Computed values

Formula & System & Functional & Remark & Result \\
\hline
reaction Mo(C6H6)(CO)3* + O* → Mo(cyclo[CCHCHCHCHCH])(CO)3* + OH* on Mo(110) & - & harmonic transition-state theory on r2SCAN+rVV10//rev-vdW-DF2 & the same calculation in rev-vdW-DF2 missed its lab check on barriers & 200 °C forward rate constant per site at unit coverages, log10(k/s⁻¹) -10.7; 300 °C forward rate constant per site at unit coverages, log10(k/s⁻¹) -6.3; 400 °C forward rate constant per site at unit coverages, log10(k/s⁻¹) -3.2; log10 k$_b$ (s⁻¹ per site, unit coverages) at 300 °C -0.5 \\
reaction Ru(EtCp)* → Ru(cyclo[C(CHCH3)CHCHCHCH])* + H* on Ru(0001) & - & harmonic transition-state theory on rev-vdW-DF2 & this method missed its lab check on barriers & decadic logarithm of the forward rate coefficient in s⁻¹ at 200 °C 6.3; decadic logarithm of the forward rate coefficient in s⁻¹ at 300 °C 7.3; decadic logarithm of the forward rate coefficient in s⁻¹ at 400 °C 8.1; log10 k$_b$ (s⁻¹ per site, unit coverages) at 300 °C 5.7 \\
HN(CH$_3$)$_2$_ads → N(CH$_3$)$_2$_ads + H_ads on silicon-terminated tetragonal MoSi$_2$(112) & - & harmonic transition-state theory on r2SCAN+rVV10//rev-vdW-DF2 & the same calculation in rev-vdW-DF2 missed its lab check on barriers & decadic logarithm of the forward rate coefficient in s⁻¹ at 200 °C 3.4; decadic logarithm of the forward rate coefficient in s⁻¹ at 300 °C 5.1; decadic logarithm of the forward rate coefficient in s⁻¹ at 400 °C 6.3; log10 k$_b$ (s⁻¹ per site, unit coverages) at 300 °C -0.1; log10 of the reaction probability per gas-surface collision at 300 °C 0.0 \\
H loss from cyclo[CCCH$_2$CH$_2$CCHCH$_2$CH]* to the surface, giving cyclo[CCCH$_2$CHCCHCH$_2$CH]* + H*, on Ir(111) & - & harmonic transition-state theory on optB88-vdW//rev-vdW-DF2 & the same calculation in rev-vdW-DF2 missed its lab check on barriers & decadic logarithm of the forward rate coefficient in s⁻¹ at 200 °C 5.7; decadic logarithm of the forward rate coefficient in s⁻¹ at 300 °C 7.0; decadic logarithm of the forward rate coefficient in s⁻¹ at 400 °C 7.9; log10 k$_b$ (s⁻¹ per site, unit coverages) at 300 °C 6.9 \\
the reaction Rh(acac)2* + H* → Rh(acac)* + Hacac* on Rh(111) & Hacac: acetylacetone (enol), acac: acetylacetonate & harmonic transition-state theory on rev-vdW-DF2 & this method missed its lab check on barriers; only an estimate, as no saddle converged & 200 °C forward rate constant per site at unit coverages, log10(k/s⁻¹) -3.4; 300 °C forward rate constant per site at unit coverages, log10(k/s⁻¹) -0.1; 400 °C forward rate constant per site at unit coverages, log10(k/s⁻¹) 2.3; log10 k$_b$ (s⁻¹ per site, unit coverages) at 300 °C 7.2 \\
the reaction SiFCH3* → SiCH3* + F* on Ru/Si-terminated CsCl-type RuSi(110) & - & harmonic transition-state theory on rev-vdW-DF2 & this method missed its lab check on barriers; no saddle, and the path may rise further & decadic logarithm of the forward rate coefficient in s⁻¹ at 200 °C 5.8; decadic logarithm of the forward rate coefficient in s⁻¹ at 300 °C 7.1; decadic logarithm of the forward rate coefficient in s⁻¹ at 400 °C 7.9; log10 k$_b$ (s⁻¹ per site, unit coverages) at 300 °C 12.5 \\
Al(CH$_3$)$_3$Cl* → Al(CH$_3$)$_2$Cl* + CH$_3$* on the Al-terminated γ-TiAl (110) surface & - & harmonic transition-state theory on r2SCAN+rVV10//rev-vdW-DF2 & the same calculation in rev-vdW-DF2 missed its lab check on barriers; the slab's lower magnetic state isn't used & decadic logarithm of the forward rate coefficient in s⁻¹ at 200 °C 8.7; decadic logarithm of the forward rate coefficient in s⁻¹ at 300 °C 9.3; decadic logarithm of the forward rate coefficient in s⁻¹ at 400 °C 9.7; log10 k$_b$ (s⁻¹ per site, unit coverages) at 300 °C 4.3 \\
the reaction Al(Me-amd)Cl* → Al(Me-amd)* + Cl* on Al/Ni-terminated NiAl(110) & Me-amd: N,N'-dimethylacetamidinate & harmonic transition-state theory on rev-vdW-DF2 & this method missed its lab check on barriers & decadic logarithm of the forward rate coefficient in s⁻¹ at 200 °C 8.3; decadic logarithm of the forward rate coefficient in s⁻¹ at 300 °C 9.4; decadic logarithm of the forward rate coefficient in s⁻¹ at 400 °C 10.3; log10 k$_b$ (s⁻¹ per site, unit coverages) at 300 °C 13.1 \\
loss of one H atom from adsorbed AlHF$_2$ to the surface, forming AlF$_2$* and H*, on Al-terminated Al$_3$Ta(110) & - & harmonic transition-state theory on r2SCAN+rVV10//rev-vdW-DF2 & the same calculation in rev-vdW-DF2 missed its lab check on barriers & decadic logarithm of the forward rate coefficient in s⁻¹ at 200 °C 5.3; decadic logarithm of the forward rate coefficient in s⁻¹ at 300 °C 6.8; decadic logarithm of the forward rate coefficient in s⁻¹ at 400 °C 7.9; log10 of the reaction probability per gas-surface collision at 300 °C 0.0 \\
loss of one H atom from adsorbed C$_2$H$_5$ to the surface, forming CH$_3$CH* and H*, on Si-terminated Mo$_3$Si(110) & - & harmonic transition-state theory on optB88-vdW//rev-vdW-DF2 & the same calculation in rev-vdW-DF2 missed its lab check on barriers & decadic logarithm of the forward rate coefficient in s⁻¹ at 200 °C 3.9; decadic logarithm of the forward rate coefficient in s⁻¹ at 300 °C 5.4; decadic logarithm of the forward rate coefficient in s⁻¹ at 400 °C 6.4; log10 k$_b$ (s⁻¹ per site, unit coverages) at 300 °C 11.4 \\
Al–ligand bond cleavage in Al(N(CH$_3$)$_3$)* to give Al* + N(CH$_3$)$_3$* on Cu(111) & - & harmonic transition-state theory on RPBE//rev-vdW-DF2 & - & decadic logarithm of the forward rate coefficient in s⁻¹ at 200 °C 4.6; decadic logarithm of the forward rate coefficient in s⁻¹ at 300 °C 6.2; decadic logarithm of the forward rate coefficient in s⁻¹ at 400 °C 7.3; log10 k$_b$ (s⁻¹ per site, unit coverages) at 300 °C 13.1 \\
CH$_2$CN(CH$_2$)CH$_2$* → CH$_2$CNCH$_2$* + CH$_2$* on Si-terminated NiSi$_2$(111) & - & harmonic transition-state theory on RPBE//rev-vdW-DF2 & - & decadic logarithm of the forward rate coefficient in s⁻¹ at 200 °C -4.6; decadic logarithm of the forward rate coefficient in s⁻¹ at 300 °C -1.5; decadic logarithm of the forward rate coefficient in s⁻¹ at 400 °C 0.7; log10 k$_b$ (s⁻¹ per site, unit coverages) at 300 °C 3.1 \\